Simulation summary

compound & system & method & remark & initial-state In 1s core-level binding energy shift relative to the In average in the defect-free film [eV] & change in the atom's initial-state In 1s binding energy on introducing the defect [eV] \\
\hline
non-crystalline In–Ga–Zn oxide with [In]:[Ga]:[Zn] = 1:2:1 & In atom (bonded to 5 O; 3.52 Å from the defect) at an O vacancy (charge +2; the missing O was bonded to 1 In and 2 Ga; nearest metals Ga at 2.0 Å, In at 2.4 Å, Ga at 2.6 Å, Zn at 2.6 Å and In at 3.2 Å) & r²SCAN & not checked against measurements; a learned potential made the glass; includes a lasting rearrangement of the glass; without the cell's charged background, about 0.2 eV higher per unit of positive charge; with the core hole its sign may differ & 0.27 & -0.01 \\
non-crystalline In–Ga–Zn oxide with [In]:[Ga]:[Zn] = 4:1:1 & In atom (bonded to 5 O; 3.89 Å from the defect) at an O vacancy (charge 0; the missing O was bonded to 3 In; nearest metals In at 1.5 Å, In at 1.9 Å, In at 2.9 Å, In at 3.5 Å and In at 3.7 Å) & r²SCAN & not checked against measurements; a learned potential made the glass; the structure isn't a minimum in HSE06; with the core hole its sign may differ & 0.40 & 0.06 \\